Task: estimate the rev-vdW-DF2 result for the sublimation Zn2(C7H12NS2)4(s) → Zn2(C7H12NS2)4(g) (C7H12NS2 has SMILES S=C([S-])N1CCCCCC1) (molecular solid crystallizing in P21/c, primitive cell containing 2 formula units) (remark: this method missed its lab check on differences between like compounds; this functional's sublimation energies depend on the pseudopotentials).
Answer: sublimation energy excluding zero-point and thermal contributions 296.7 kJ/mol, estimated sublimation enthalpy ΔH_sub at 298 K (static ΔE_sub − 2RT) 291.8 kJ/mol, E(unrelaxed isolated molecule) − E(crystal per molecule) 308.2 kJ/mol and energy change on relaxing an isolated molecule from its crystal geometry -11.5 kJ/mol

Q: What does rev-vdW-DF2 give for solid Ti(C13H28N3)(C5H5)2 (C13H28N3 has SMILES CC(C)N=C([N-]C(C)C)N(C(C)C)C(C)C) (molecular solid crystallizing in P21/c, primitive cell containing 4 formula units) (remark: this method missed its lab check on differences between like compounds; this functional's sublimation energies depend on the pseudopotentials)?
A: The sublimation energy excluding zero-point and thermal contributions is 144.5 kJ/mol, the estimated sublimation enthalpy ΔH_sub at 298 K (static ΔE_sub − 2RT) is 139.6 kJ/mol, the E(unrelaxed isolated molecule) − E(crystal per molecule) is 148.6 kJ/mol and the energy change on relaxing an isolated molecule from its crystal geometry is -4.1 kJ/mol.

Q: What does PBE0-D4//rev-vdW-DF2 give for the sublimation Zn2(C7H16NO)2(Et)2(s) → Zn2(C7H16NO)2(Et)2(g) (C7H16NO has SMILES CN(C)CCC(C)(C)[O-]) (molecular solid crystallizing in P21/c, primitive cell containing 2 formula units) (remark: the same calculation in rev-vdW-DF2 missed its lab check on differences between like compounds)?
A: The sublimation energy excluding zero-point and thermal contributions is 107.3 kJ/mol, the molar enthalpy of sublimation at T = 298 K is 103.6 kJ/mol and the D4 dispersion correction to the static sublimation energy is 122.7 kJ/mol.

Task: estimate the rev-vdW-DF2 result for solid Hf(C11H19O4)2(NEt2)2 (C11H19O4 has SMILES CC(C)(C)OC(=O)C=C([O-])OC(C)(C)C) (molecular crystal, space group P-1, 4 formula units per primitive cell, an ordered model of a disordered crystal) (remark: this method missed its lab check on differences between like compounds; this functional's sublimation energies depend on the pseudopotentials).
Answer: sublimation energy excluding zero-point and thermal contributions 172.0 kJ/mol, estimated sublimation enthalpy ΔH_sub at 298 K (static ΔE_sub − 2RT) 167.0 kJ/mol, E(unrelaxed isolated molecule) − E(crystal per molecule) 173.6 kJ/mol and energy change on relaxing an isolated molecule from its crystal geometry -1.7 kJ/mol

Q: What does rev-vdW-DF2 give for the sublimation Ga2Cl4H2(s) → Ga2Cl4H2(g) (molecular crystal, space group C2/c, 2 formula units per primitive cell) (remark: this method missed its lab check on differences between like compounds; this functional's sublimation energies depend on the pseudopotentials)?
A: The sublimation energy excluding zero-point and thermal contributions is 81.0 kJ/mol, the molar enthalpy of sublimation at T = 298 K is 75.9 kJ/mol, the E(unrelaxed isolated molecule) − E(crystal per molecule) is 85.7 kJ/mol and the energy change on relaxing an isolated molecule from its crystal geometry is -4.7 kJ/mol.

Task: estimate the r²SCAN+rVV10//rev-vdW-DF2 result for solid Co3(CO)9Se (molecular crystal, space group P-1, 2 formula units per primitive cell) (remark: the same calculation in rev-vdW-DF2 missed its lab check on differences between like compounds).
Answer: sublimation energy excluding zero-point and thermal contributions 115.0 kJ/mol and estimated sublimation enthalpy ΔH_sub at 298 K (static ΔE_sub − 2RT) 110.0 kJ/mol

Task: estimate the PBE0-D4//rev-vdW-DF2 result for the sublimation In2(C6H14NO)2(Me)4(s) → In2(C6H14NO)2(Me)4(g) (C6H14NO has SMILES CNCC(C)(C)C[O-]) (molecular crystal, space group P21/c, 2 formula units per primitive cell, hypothetical packing copied from the Al analogue) (remark: the same calculation in rev-vdW-DF2 missed its lab check on differences between like compounds).
Answer: sublimation energy excluding zero-point and thermal contributions 121.2 kJ/mol, estimated sublimation enthalpy ΔH_sub at 298 K (static ΔE_sub − 2RT) 116.3 kJ/mol and D4 dispersion correction to the static sublimation energy 126.8 kJ/mol

Q: What does PBE0-D4//rev-vdW-DF2 give for solid Hf(C5Me5)(iPr-famd)Cl2 (molecular crystal, space group P212121, 4 formula units per primitive cell, hypothetical packing copied from the Zr analogue, an ordered model of a disordered crystal) (remark: the same calculation in rev-vdW-DF2 missed its lab check on differences between like compounds)?
A: The sublimation energy excluding zero-point and thermal contributions is 113.3 kJ/mol, the estimated sublimation enthalpy ΔH_sub at 298 K (static ΔE_sub − 2RT) is 108.4 kJ/mol and the D4 dispersion correction to the static sublimation energy is 112.7 kJ/mol.

Q: What does r²SCAN-D4//rev-vdW-DF2 give for the reaction Nb₂Cl₁₀(cr) = Nb₂Cl₁₀(g) (molecular solid crystallizing in P21/c, primitive cell containing 2 formula units) (remark: the same calculation in rev-vdW-DF2 missed its lab check on differences between like compounds)?
A: The sublimation energy excluding zero-point and thermal contributions is 96.4 kJ/mol, the molar enthalpy of sublimation at T = 298 K is 91.4 kJ/mol and the D4 dispersion correction to the static sublimation energy is 63.1 kJ/mol.

Q: What does rev-vdW-DF2 give for solid Hf(C5Me5)(C6H13N2)(Me)2 (C6H13N2 has SMILES CCN=C(C)[N-]CC) (P212121 molecular crystal, primitive cell of 4 formula units) (remark: this method missed its lab check on differences between like compounds; this functional's sublimation energies depend on the pseudopotentials)?
A: The sublimation energy excluding zero-point and thermal contributions is 122.2 kJ/mol, the estimated sublimation enthalpy ΔH_sub at 298 K (static ΔE_sub − 2RT) is 117.2 kJ/mol, the E(unrelaxed isolated molecule) − E(crystal per molecule) is 128.0 kJ/mol and the energy change on relaxing an isolated molecule from its crystal geometry is -5.8 kJ/mol.

Q: What does r²SCAN-D4//rev-vdW-DF2 give for solid Zr(NO3)4 (molecular crystal, space group P21/c, 4 formula units per primitive cell, hypothetical packing copied from the Ti analogue) (remark: the same calculation in rev-vdW-DF2 missed its lab check on differences between like compounds)?
A: The sublimation energy excluding zero-point and thermal contributions is 83.2 kJ/mol, the molar enthalpy of sublimation at T = 298 K is 77.7 kJ/mol and the D4 dispersion correction to the static sublimation energy is 43.9 kJ/mol.

Q: What does PBE0-D4//rev-vdW-DF2 give for the sublimation 1/2 Al2(dmae)2Cl4(s) → AlC4Cl2H10NO(g) (molecular crystal, sp. gr. P21/c, Z(primitive) = 2, assumed isotypic with the Ga analogue) (remark: the same calculation in rev-vdW-DF2 missed its lab check on differences between like compounds)?
A: The sublimation energy excluding zero-point and thermal contributions is 169.4 kJ/mol and the molar enthalpy of sublimation at T = 298 K is 162.7 kJ/mol.

Task: estimate the r²SCAN+rVV10//rev-vdW-DF2 result for solid W(iPr-guan)(C3H7N)Cl3 (C3H7N has SMILES CC(C)[N-2]) (disordered molecular crystal modeled as ordered, space group P1̄, 2 formula units in the primitive cell) (remark: the same calculation in rev-vdW-DF2 missed its lab check on differences between like compounds).
Answer: sublimation energy excluding zero-point and thermal contributions 144.6 kJ/mol and estimated sublimation enthalpy ΔH_sub at 298 K (static ΔE_sub − 2RT) 139.7 kJ/mol

Task: estimate the PBE0-D4//rev-vdW-DF2 result for solid Ti(C5Me5)(C5H7N2)Cl2 (C5H7N2 has SMILES Cc1cc(C)[n-]n1) (molecular solid crystallizing in P1̄, primitive cell containing 2 formula units) (remark: the same calculation in rev-vdW-DF2 missed its lab check on differences between like compounds).
Answer: sublimation energy excluding zero-point and thermal contributions 118.5 kJ/mol, estimated sublimation enthalpy ΔH_sub at 298 K (static ΔE_sub − 2RT) 113.5 kJ/mol and D4 dispersion correction to the static sublimation energy 119.5 kJ/mol

Task: estimate the PBE0-D4//rev-vdW-DF2 result for solid W(C5H15N2Si)(NtBu)2Br (C5H15N2Si has SMILES CN(C)[N-][Si](C)(C)C) (disordered molecular crystal modeled as ordered, space group P21/c, 4 formula units in the primitive cell) (remark: the same calculation in rev-vdW-DF2 missed its lab check on differences between like compounds).
Answer: sublimation energy excluding zero-point and thermal contributions 105.4 kJ/mol, estimated sublimation enthalpy ΔH_sub at 298 K (static ΔE_sub − 2RT) 100.5 kJ/mol and D4 dispersion correction to the static sublimation energy 112.4 kJ/mol

Task: estimate the r²SCAN-D4//rev-vdW-DF2 result for the sublimation 1/4 Cu4(C3H5O2)4(s) → CuC3H5O2(g) (C3H5O2 has SMILES CCC(=O)[O-]) (disordered molecular crystal modeled as ordered, space group P1̄, 2 formula units in the primitive cell) (remark: the same calculation in rev-vdW-DF2 missed its lab check on differences between like compounds; the crystal's bond lengths may be wrong, to judge by measurements).
Answer: sublimation energy excluding zero-point and thermal contributions 298.0 kJ/mol and estimated sublimation enthalpy ΔH_sub at 298 K (static ΔE_sub − 2RT) 293.1 kJ/mol

Task: estimate the r²SCAN+rVV10//rev-vdW-DF2 result for solid Ru(C12H21O)(C5Me5) (C12H21O has SMILES C=C(C=C([O-])C(C)(C)C)C(C)(C)C) (P212121 molecular crystal, primitive cell of 4 formula units) (remark: the same calculation in rev-vdW-DF2 missed its lab check on differences between like compounds).
Answer: sublimation energy excluding zero-point and thermal contributions 129.0 kJ/mol and estimated sublimation enthalpy ΔH_sub at 298 K (static ΔE_sub − 2RT) 124.1 kJ/mol

Task: estimate the rev-vdW-DF2 result for solid Hf(C6H6NO)2(NMe2)2 (C6H6NO has SMILES Cc1cccc([O-])n1) (molecular crystal, sp. gr. P1̄, Z(primitive) = 2, assumed isotypic with the Ti analogue) (remark: this method missed its lab check on differences between like compounds; this functional's sublimation energies depend on the pseudopotentials).
Answer: sublimation energy excluding zero-point and thermal contributions 132.4 kJ/mol, estimated sublimation enthalpy ΔH_sub at 298 K (static ΔE_sub − 2RT) 127.4 kJ/mol, E(unrelaxed isolated molecule) − E(crystal per molecule) 138.9 kJ/mol and energy change on relaxing an isolated molecule from its crystal geometry -6.5 kJ/mol

Q: What does r²SCAN-D4//rev-vdW-DF2 give for the Ti(C₇H₁₃BN)Cl₃ crystal (P21 molecular crystal, primitive cell of 2 formula units) (remark: the same calculation in rev-vdW-DF2 missed its lab check on differences between like compounds)?
A: The sublimation energy excluding zero-point and thermal contributions is 88.8 kJ/mol, the molar enthalpy of sublimation at T = 298 K is 84.7 kJ/mol and the D4 dispersion correction to the static sublimation energy is 50.3 kJ/mol.

Q: What does PBE0-D4//rev-vdW-DF2 give for the reaction BiI₃(cr) = BiI₃(g) (layered R3̄ structure, 2 f.u. per primitive cell) (remark: the same calculation in rev-vdW-DF2 missed its lab check on differences between like compounds)?
A: The sublimation energy excluding zero-point and thermal contributions is 166.9 kJ/mol, the molar enthalpy of sublimation at T = 298 K is 162.0 kJ/mol and the D4 dispersion correction to the static sublimation energy is 106.0 kJ/mol.

Q: What does rev-vdW-DF2 give for solid Ru(C10H18N2P)2(nbd) (C10H18N2P has SMILES CC(C)(C)c1n[n-]c(C(C)(C)C)p1) (disordered molecular crystal modeled as ordered, space group P1̄, 2 formula units in the primitive cell) (remark: this method missed its lab check on differences between like compounds; this functional's sublimation energies depend on the pseudopotentials)?
A: The sublimation energy excluding zero-point and thermal contributions is 156.5 kJ/mol, the estimated sublimation enthalpy ΔH_sub at 298 K (static ΔE_sub − 2RT) is 151.5 kJ/mol, the E(unrelaxed isolated molecule) − E(crystal per molecule) is 165.2 kJ/mol and the energy change on relaxing an isolated molecule from its crystal geometry is -8.7 kJ/mol.

Q: What does r²SCAN+rVV10//rev-vdW-DF2 give for solid Ir(C5Me5)(cod) (molecular crystal, sp. gr. P21/c, Z(primitive) = 4, assumed isotypic with the Co analogue) (remark: the same calculation in rev-vdW-DF2 missed its lab check on differences between like compounds)?
A: The sublimation energy excluding zero-point and thermal contributions is 117.8 kJ/mol and the estimated sublimation enthalpy ΔH_sub at 298 K (static ΔE_sub − 2RT) is 112.9 kJ/mol.

Task: estimate the r²SCAN+rVV10//rev-vdW-DF2 result for solid C12H28GeN2S3 (SMILES CN(C)CC(C)(C)[S][Ge]1([S-])[S]C(C)(C)C[N+]1(C)C) (molecular solid crystallizing in P21/c, primitive cell containing 4 formula units) (remark: the same calculation in rev-vdW-DF2 missed its lab check on differences between like compounds).
Answer: sublimation energy excluding zero-point and thermal contributions 142.7 kJ/mol and estimated sublimation enthalpy ΔH_sub at 298 K (static ΔE_sub − 2RT) 137.8 kJ/mol

Q: What does r²SCAN+rVV10//rev-vdW-DF2 give for the sublimation Cu4(C3F5O2)4(s) → Cu4(C3F5O2)4(g) (C3F5O2 has SMILES O=C([O-])C(F)(F)C(F)(F)F) (molecular crystal, space group P-1, 2 formula units per primitive cell, an ordered model of a disordered crystal) (remark: the same calculation in rev-vdW-DF2 missed its lab check on differences between like compounds; the crystal's bond lengths may be wrong, to judge by measurements)?
A: The sublimation energy excluding zero-point and thermal contributions is 214.1 kJ/mol and the molar enthalpy of sublimation at T = 298 K is 210.4 kJ/mol.